Simulation summary

| compound | symmetry | system | theory | relative change in the (0001) interplanar spacing [%] |
|---|---|---|---|---|
| Nb6V | R-3, rhombohedral | -0.75% (0001) biaxial strain | r2SCAN meta-GGA | 1.044 |
| palmierite-type strontium orthovanadate | - | +1.5% (0001) biaxial strain | HSE06 hybrid DFT | -0.928 |
| Ge3Sn8C | P3m1, trigonal | -1.5% (0001) biaxial strain | r2SCAN meta-GGA | 0.758 |
| Al6GaP4As3 | R3m, rhombohedral | +0.8% (0001) biaxial strain | HSE06 hybrid DFT | -0.399 |
| NbWSe2Te2 | P3m1, trigonal | -0.5% (0001) biaxial strain | r²SCAN+rVV10 | 0.239 |
| ordered AlP0.2Sb0.8 | R3m, rhombohedral | +0.5% (0001) biaxial strain | HSE06 hybrid DFT | -0.256 |
| BaGe7P12 | R-3, rhombohedral | -1% (0001) biaxial strain | r2SCAN meta-GGA | 0.475 |
| Ta5Cr2 | R-3m | -1.5% biaxial strain in the (0001) plane | r2SCAN meta-GGA | 1.548 |
| Mg4Rh2PtAu | R-3m, rhombohedral | +1% (0001) biaxial strain | r2SCAN meta-GGA | -0.538 |
| BaNi3 | R-3m, rhombohedral | -1.5% (0001) biaxial strain | r2SCAN meta-GGA | 0.549 |
| LuBiC3N6 | R3, rhombohedral | +1% (0001) biaxial strain | HSE06 hybrid DFT | -0.637 |
| disodium chromate | R-3, rhombohedral | -0.5% (0001) biaxial strain | r2SCAN meta-GGA | 0.315 |
| Hf3Br2Cl4 | P3m1 | -1.5% biaxial strain in the (0001) plane | HSE06+D3 | 0.629 |
| GaB4P5 | R3m, rhombohedral | -0.5% (0001) biaxial strain | r2SCAN meta-GGA | 0.138 |
| Ni2CuSn4 | R-3m, rhombohedral | +1% (0001) biaxial strain | r2SCAN meta-GGA | -0.747 |
| MgAl2GeO6 | P-3m1, trigonal | -1.6% (0001) biaxial strain | HSE06+D3 | 1.297 |